LAK on r²SCAN geometries predicts that a Ga atom (bonded to 5 O at 1.83 to 2.25 Å) in low-density a-InGaZnO4 model with ρ = 4.75 g·cm⁻³ (pristine, quenched model 7) (remark: such values missed their lab check; a learned potential made the glass) has a ⁷¹Ga NMR quadrupolar coupling parameter C_Q of -18.6 MHz.
ωB97M-V/SMD//B3LYP-D4 with no outer waters gives the aqueous [Cr(C2H4O7P2)(H2O)4]⁻ ion (octahedral, quartet, ligand bound by 2 phosphoryl O, protonated at alcohol O; ligand, in any protonation state: 1-hydroxyethane-1,1-diphosphonate) a Wiberg bond order from Cr to the ligand's phosphoryl O of 0.53, a lowest Wiberg index between chromium and an aqua ligand of 0.27 and a maximum Cr–OH₂ Wiberg bond index of 0.35.
rev-vdW-DF2 predicts that the band of the N-H stretch of weakly hydrogen-bonded NH2 bonded to Al and N (one mode per cell) at the reacting site after the step N2H4(g) → N2H3* + H* (at two bonded surface atoms (bare Al and bare N)) on clean AlN(10-10) (1.2 nm² surface cell) (remark: the product may have lower forms) has a ν̃_harm of 3087 cm-1.
transition-state theory on ωB97M-V//PBE0-D3(BJ) gives the gas-phase reaction Al(dmap)3 + H2O → Al(OH)(dmap)2 + Hdmap (dmap: 1-dimethylamino-2-propoxo) (remark: not checked against measurements; the barrier from the reactants' complex may be much higher) a log10 of the pseudo-first-order rate constant in s⁻¹ at 100 Pa of co-reactant and 200 °C of -1.6, a log10 of the pseudo-first-order rate constant in s⁻¹ at 100 Pa of co-reactant and 300 °C of -1.0 and a log10 of the pseudo-first-order rate constant in s⁻¹ at 100 Pa of co-reactant and 400 °C of -0.6.
DD-RSH-CAM predicts that Cu at an interstitial site in rutile magnesium difluoride (remark: a lower state may be missing; a further charge may be stable; this method missed its lab check) has a lowest stable defect charge state of -1 e.
DFT (r2SCAN) predicts that interstitial H segregated to the (103)[010] STGB of C11b-structured MoSi2 (solute coverage of one atom per 0.99 nm²) (remark: not checked against measurements) has a segregation energy at the most stable site, relative to an interstitial site in bulk MoSi2 (negative = favourable) of 0.00 eV.
r²SCAN+rVV10 predicts that one Cl2 molecule in organosilica glass (SiCOH) with Si:CH3 = 3:2 (model composition Si27C18O45H54) (at the transition state in the bottleneck of one simulation cell, centered 1.84 Å from the nearest atom of the unperturbed glass, shortest contact Cl···H 2.53 Å) (remark: the glass is a bond-switching model; for the intact gas, which may also react with the glass; a lower path may be missing) has a total Bader charge of the molecule of -0.02 e, a molecular bond length of 1.978 angstrom, a maximum atomic displacement of the glass of 1.58 angstrom and an energy cost of deforming the glass of 0.52 eV.
RPBE//r²SCAN+rVV10 predicts that the removal of one surface atom as Mo(g) on initially bare Mo(100), after adsorbing 2.5 S per nm² (0.79 nm² cell) (remark: not checked against measurements; an upper bound; r2SCAN+rVV10's magnetism here may be an artefact) has a lowest removal energy found among the sites, with any ligands supplied by the surface of 6.16 eV.
rev-vdW-DF2//r²SCAN+rVV10 predicts that the reaction Hf(dmae)* + F* + Hdmae(g) → Hf(dmae)2* + HF(g) (dmae = 2-dimethylaminoethoxide) at a top Hf atom (originally bonded to already come out onto the surface, 6.3 Å from its site, and has 6 F) on fluorinated m-HfO2(-111) with 18.3 F/nm² (on a reconstructed surface, cell area 1.31 nm²) (remark: not checked against measurements; includes a rearrangement of the surface; the last uptake includes an O atom's return to its site; the surface has many rebuilt forms, and lower ones may exist; the surface is metastable, as it has a lower form) has an energy of reaction for ligand uptake of -0.81 eV.
ωB97X-D3(BJ) predicts that gaseous HfCpF⁺ (doublet, cation of: (cyclopentadienyl)fluorohafnium) has a ZPE of 2.361 eV.
rev-vdW-DF2 gives N2O on the bare titanium (0001) surface (coverage 0.84 per nm², reacted: split into N2 (on Ti) and O (on Ti), 1 N-O bond opened) (remark: the same calculation in r2SCAN+rVV10 missed its lab check; the program warned about an electronic state; other products may be lower) a reactive adsorption energy from the gas (negative if exothermic) of -10.22 eV.
DFT (r2SCAN) predicts that an In atom (bonded to 5 O; 3.31 Å from the defect) at an O vacancy holding one H (charge -1; as H on metal; the missing O was bonded to 3 In and 1 Zn; nearest metals Ga at 1.7 Å, In at 1.7 Å, In at 2.5 Å, In at 2.9 Å and Zn at 3.2 Å) in a-InGaZnO (In:Ga:Zn = 4:1:1) (remark: such values missed their lab check, which had only other elements; a learned potential made the glass; metals trap two of the electrons, and in HSE06 such forms are almost never as stable as charge +1; the sign means little, as η is near 1) has a C_Q(¹¹⁵In) of 67 MHz and an asymmetry parameter of the nuclear quadrupole interaction of 0.99.
DFT (r2SCAN) gives the intrinsic stacking fault on (111) in CdTe (F-43m) (with 2×10²⁰ free holes per cm³) an excess volume per unit fault area, ΔV/A of 0.025 angstrom.
PBE0-D3(BJ) on r²SCAN+rVV10 geometries gives the reaction Si-O + NH3 → Si-NH2 + H-O of one molecule with one Si-O bond in organosilicate glass (SiCOH) with one methyl group to three Si (modelled as Si30C10O55H30) (at one 1.63 Å bond picked for a low product, with the attacked Si bonded to 3 O and 1 C, and the leaving O to 2 Si at an angle of 151° to the bond) (remark: the same calculation in r2SCAN+rVV10 missed its lab check on reaction energies; the glass is a bond-switching model) a product-state energy with the free molecule plus empty glass as the zero of energy (negative = more stable) of -0.25 eV.
Measurements on Ti5Si3 (P63/mcm) find a work function of 3.71 eV. r²SCAN+rVV10//rev-vdW-DF2 gives the (10-10) face of hexagonal Ti5Si3 (pentatitanium trisilicide) (#193) (outer planes as cut: Ti2Si2/Ti2/Ti2/Si2 at depths of 0.0/1.6/2.2/2.5 Å) (remark: not checked against measurements) an electron work function of 3.98 eV.
BEEF-vdW on rescaled rev-vdW-DF2 geometries gives the In_Si defect 3.0 Å beneath the Co/Si-terminated (100) surface of CoSi (remark: the same calculation in rev-vdW-DF2 missed its lab check on pure metals; the clean slab may be magnetic) an E_form(In_Si) with respect to InH3(g) − 3/2 H2(g) and solid Si of 0.68 eV.
PBE0-D3(BJ) predicts that the gas-phase reaction Zr(iBu)(NMe2)3 → ZrH(NMe2)3 + Me2C=CH2 (remark: not checked against measurements) has a single-step barrier height in enthalpy at 298 K of 119.1 kJ/mol and a ΔS^‡ for one step at 298 K, 1 bar of -9 J/(mol K).
LAK on r²SCAN geometries gives an O atom (neighbours Zn at 1.92 Å (which has 4 O), Zn at 1.95 Å (4 O), In at 2.15 Å (6 O); 2.3 Å from the defect) at an O vacancy (charge +2; the missing O was bonded to 2 In, 1 Ga and 1 Zn; nearest metals In at 1.9 Å, Zn at 2.0 Å, Ga at 2.4 Å, In at 2.6 Å and Zn at 3.2 Å) in a-InGaZnO (In:Ga:Zn = 1:1:4) (remark: such values missed their lab check; a learned potential made the glass) an oxygen-17 quadrupolar coupling C_Q of 4.90 MHz and an asymmetry parameter of the nuclear quadrupole interaction of 0.84.
r²SCAN+rVV10 on rescaled rev-vdW-DF2 geometries predicts that phosphorus substituting for a single nickel atom 3.8 Å beneath the nickel-terminated (100) surface of delta-Ni2Si (lattice constants ordered b < a < c, phosphorus displaced from the site upon relaxation) (remark: the same calculation in rev-vdW-DF2 missed its lab check on pure metals; the clean slab may be magnetic) has an E_sub (P from PH3(g) − 3/2 H2(g), Ni to FM bulk Ni) of 0.63 eV.
LC-ωPBE-D3(BJ)/SMD//B3LYP-D4 gives the aqueous oxidation of the Ge-Ge bond of Ge(GeH3)(SiH3)(OH)-GeH3 (a cluster model of SiGe) by HO2⁻ (concerted oxidation with 3 additional explicit waters, etchant concentration 1 mol L⁻¹) (remark: this method missed its lab check) a relative Gibbs energy of the pre-reactive complex (25 °C, separated reactants as zero) of 10.8 kJ/mol, a Gibbs energy of the transition state relative to the separated reactants (2 Ge-O bonds form, Ge-Ge breaks, O-O breaks and H transfer, 25 °C) of 108.1 kJ/mol and a Gibbs free energy of the product complex relative to the separated reactants at 25 °C of -344.6 kJ/mol.
HISS gives O interstitial in an amorphous In-Zn mixed oxide (In:Zn = 1:3 by moles of metal) (site-averaged, EF at the CBM, relative to ½O2) (remark: a learned potential made the glass; not checked against measurements, and a related check on crystals missed) a formation energy at charge 0 of 0.71 eV and a formation energy at charge -2 of -1.21 eV.
r²SCAN+rVV10 gives the reaction C5H13O3Si* + H* → C5H14O3Si at a full inhibitor layer of trimethoxy(propyl)silane (bound by Si(nPr)(OMe)3 + H* → SiC5H13O2* + CH4O; 2.8 per nm²) on amorphous SiO2 with 4.1×10¹⁴ OH/cm² (surface cell area 1.45 nm²) (remark: one patch of a glass that a learned potential made; the slab has a lower form) an interatomic distance across the newly formed O–Si bond in the relaxed product of 1.63 angstrom.
B3LYP-D4/C-PCM gives the first transition state in the aqueous cleavage of the Si-O bond of SiF2-O in the ring SiF2O(SiH2O)3 (a cluster model of SiO2) by HF with H3O⁺ (3 further explicit waters, etchant at 1 mol/L, its parts already together, associative path; at this point: Si-F forms and H transfer) a Si-O bond distance (bond to the leaving group) of 1.618 angstrom, a magnitude of the imaginary wavenumber of 176 cm-1, a length of the forming Si–F bond of 2.193 angstrom and an attack angle relative to the bond to the leaving group of 83 degrees.
B2GP-PLYP-D3(BJ)//ωB97X-D3(BJ) predicts that the electron-induced loss of a singly charged hydrogen cation from gas-phase InHF leaving neutral InF and 2 free electrons (remark: not checked against measurements) has an Eth (thermochemical, 0 K) of 14.14 eV.
HSE06-D3(BJ)//r²SCAN+rVV10 predicts that the reaction Y* + Htfac(g) → Y(tfac)* + H* (on O) (tfac = trifluoroacetylacetonate) at a top Y atom (originally bonded to 5 O) on adsorbate-free Y2O3(111) (bixbyite) (1.94 nm² supercell) (remark: not checked against measurements; a state may be metastable) has an energy of reaction for ligand uptake of -3.34 eV.
ωB97X-D3(BJ) predicts that gaseous TiCl3(SMe)⁺ (doublet, cation of: trichloro(methanethiolato)titanium) has a Ti–Cl distance (center to ligand) of 2.125 angstrom, a Ti–S distance of 2.433 angstrom, a Cl-Ti-Cl bond angle of 116 degrees, a min ∠Cl-Ti-S of 101 degrees and a maximum Cl-Ti-S angle of 103 degrees.
PBE0-D3(BJ) gives gaseous ZnMe(NHEt) a permanent dipole moment of 0.20 D, an orbital energy of the HOMO of -5.90 eV, a computed HOMO-LUMO separation of 5.57 eV, an E_ZPE of 307.4 kJ/mol, a S°(298 K) of 380 J/(mol K) and a harmonic wavenumber of the strongest infrared band of 2970 cm-1.
rev-vdW-DF2//r²SCAN+rVV10 gives the etch reaction HfF4(s) + Htfac(g) → HfF3(tfac)(g) + HF(g) (tfac = trifluoroacetylacetonate) of bulk HfF4 (C2/c) (remark: only r2SCAN+rVV10 has a lab check's verdict) an overall reaction energy, normalised to the number of atoms removed of 1.92 eV.
RPBE//r²SCAN+rVV10 gives the removal of one surface atom as Ir(g) on iridium (111) surface, bare before adsorption, with 5.2 × 10¹⁴ S atoms/cm² adsorbed (0.76 nm² supercell) (remark: not checked against measurements; an upper bound) a lowest removal energy found among the sites, with any ligands supplied by the surface of 8.02 eV.
hybrid DFT (HSE06) predicts that Sc incorporated on the Al sublattice in CuAu-I Ga0.5Al0.5As (alloy with ordered site occupancies) has an only stable charge state q of 0.00 e.
a collision-limit estimate on CCSD(T)//PBE0-D3(BJ) predicts that the gas-phase reaction ZnMe(NEtMe) → ZnMe + NEtMe (remark: not checked against measurements) has a common logarithm of an upper bound on the high-pressure-limit rate constant in s⁻¹ at 200 °C of -16.3, a common logarithm of an upper bound on the high-pressure-limit rate constant in s⁻¹ at 300 °C of -10.2 and a common logarithm of an upper bound on the high-pressure-limit rate constant in s⁻¹ at 400 °C of -5.9.
r²SCAN+rVV10 gives the reaction Al(OCH3)* + F* + Si(CH3)3(OCH3)(g) → Al(OCH3)2* + SiF(CH3)3(g) at a top Al atom (originally bonded to 4 F and 2 O) on a-AlOF (on a reconstructed surface, cell area 1.39 nm²) (remark: not checked against measurements; one site of one small amorphous model) an energy of reaction for ligand uptake of -0.38 eV.